| crystal | case | theory | remark | net growth per cycle of ruthenium at a deposition temperature of 100 °C [atoms/nm²] |
|---|---|---|---|---|
| thermal ALD of ruthenium by successive exposures of Ru(0001) to Ru(acac)2(CO)2, O2 and NH3 | doses: 10 Pa for 2 s then 100 Pa for 10 s then 100 Pa for 10 s, with 5 s purges, acac: acetylacetonate | a mean-field microkinetic model on optB88-vdW//rev-vdW-DF2 (worse than guessing on published processes) | this model missed its lab check; the model has no sink for the precursor's carbon, so any that stays limits growth; no growth of Ru, with solid RuO2 favoured; that may be false, as this functional puts deposition too far uphill | 0.00 |